Calculated properties

TiCoCu (space group I4mm), +1.6% biaxial strain in the (001) plane; PBEsol; density of electronic states g(E) within roughly 0.2 eV on either side of the Fermi level 0.798 states/eV per atom; Fermi velocity averaged over the Fermi surface 2.034 10⁵ m/s; spin polarization around the Fermi energy -14.76 %; largest single-site spin moment (m_max) 0.506 μB; strain-induced change in total energy 4.568 meV per atom; mean in-plane normal stress in the tension-positive convention 3.892 GPa
Mg7S2Se2Te3 (space group R3m), -2.25% biaxial strain in the (11-20) plane; HSE06; lattice constant a 4.241 angstrom; c 72.42 angstrom; ρ 3.349 g/cm³; ⟨d_NN⟩ 2.550 angstrom; minimum first-shell distance around Se 2.544 angstrom; longest Se bond length in the first coordination shell 2.596 angstrom
Sr2Ca2Sb2Se (space group I4/mmm), on the lattice of Ba2Ca2Sb2Se; PBEsol; directionally averaged hole effective mass (harmonic mean) 0.312 m0
ordered CdAuAs0.5Sb0.5 (space group P3m1); MACE-MPA-0 (machine-learned potential); formation energy per atom -0.03 eV per atom
C26H16O2 (space group P2_1/c), +2% biaxial strain in the (010) plane; B1WC; calculated band gap E_g 2.71 eV
UHg2 (space group P6/mmm), +1.2% biaxial strain in the (0001) plane; r2SCAN; net spin moment 1.14 μB/atom
manganese ditelluride (space group R-3m), -1.6% biaxial strain in the (0001) plane; r²SCAN+rVV10; density of electronic states g(E) within roughly 0.2 eV on either side of the Fermi level 0.419 states/eV per atom; spin polarization around the Fermi energy 65.40 %; largest single-site spin moment (m_max) 3.628 μB; strain-induced change in total energy 3.234 meV per atom; mean in-plane normal stress in the tension-positive convention -1.181 GPa [lab value: unstrained MnTe2 (pyrite, Pa-3): ordered moment 5 μB (for Mn)]
Zr2WReS8 (space group Pmm2), +3% shear strain between [100] and [001]; r²SCAN+rVV10; density of electronic states g(E) within roughly 0.4 eV on either side of the Fermi level 0.353 states/eV per atom; strain-induced change in total energy 2.481 meV per atom; σ_shear 1.345 GPa